{"compound": "Mn3Al5", "space_group": "#139", "system": "(114) facet", "method": "r2SCAN", "r2SCAN energy change on adsorption of N2 without dissociation [eV]": -0.34}